First-principles data

tetragonal PdRuHf₂Sb₂ (I4̄2d)
functional: r2SCAN
elastic stiffness C11: 222 GPa
elastic stiffness C12: 107 GPa
elastic stiffness C13: 108 GPa
elastic stiffness C33: 227 GPa
elastic stiffness C44: 71.4 GPa
elastic stiffness C66: 70.1 GPa

Ca2Zn7F18 (P-1)
functional: r2SCAN
elastic stiffness C24: -6.8 GPa
elastic stiffness C25: 6.3 GPa
elastic stiffness C26: -8.1 GPa
elastic stiffness C34: 2.1 GPa
elastic stiffness C35: -1.8 GPa
elastic stiffness C36: -6.2 GPa

URe2 (Cmcm)
functional: r2SCAN
elastic stiffness C11: 315 GPa
elastic stiffness C12: 179 GPa
elastic stiffness C13: 178 GPa
elastic stiffness C22: 278 GPa
elastic stiffness C23: 162 GPa
elastic stiffness C33: 190 GPa

monoclinic MoNiO₄ (P2₁/c)
functional: r2SCAN+U
elastic stiffness C11: 117 GPa
elastic stiffness C12: 62.8 GPa
elastic stiffness C13: 56.5 GPa
elastic stiffness C22: 157 GPa
elastic stiffness C23: 59.1 GPa
elastic stiffness C33: 195 GPa

monoclinic CaP₃ (C2/m)
functional: r2SCAN
elastic stiffness C44: 35.1 GPa
elastic stiffness C55: 31.5 GPa
elastic stiffness C66: 21.1 GPa
elastic stiffness C15: -13.1 GPa
elastic stiffness C25: -2.3 GPa
elastic stiffness C35: 3.8 GPa

tetragonal Ir₄Fe₅ (I4/mmm)
functional: r2SCAN
elastic stiffness C11: 333 GPa
elastic stiffness C12: 154 GPa
elastic stiffness C13: 197 GPa
elastic stiffness C33: 304 GPa
elastic stiffness C44: 141 GPa
elastic stiffness C66: 88.7 GPa

Ca2TiTaO6 (C2/m)
functional: r2SCAN+U
elastic stiffness C46: -22.6 GPa

Ca2Sc3Bi4 (P21/c)
functional: r2SCAN+rVV10
elastic stiffness C44: 30.3 GPa
elastic stiffness C55: 29.6 GPa
elastic stiffness C66: 36.5 GPa
elastic stiffness C15: 10.3 GPa
elastic stiffness C25: -2.6 GPa
elastic stiffness C35: 7.0 GPa